Simulation summary

Calculations on RuO₄/Al(CH₃)₃ thermal ALD of RuAl (RuO₄ dosed first) on Al-terminated RuAl(100) (doses: 10 Pa for 2 s then 100 Pa for 10 s, with 5 s purges) with a mean-field microkinetic model on r2SCAN+rVV10//rev-vdW-DF2 (worse than guessing on published processes) (remark: this model missed its lab check; saturation is unsure, as dense layers rebuild the surface; no growth of RuAl, with solid Al2O3 favoured; that may be false, as this functional puts deposition too far uphill) yield a net Al loading per cycle at T = 200 °C of 0.00 atoms/nm² and a net Ru loading per cycle at T = 200 °C of 0.00 atoms/nm².